SCAN gives MgCd4Se2Te3 in R3m a harmonic mean of the directional hole effective masses of 0.275 m₀.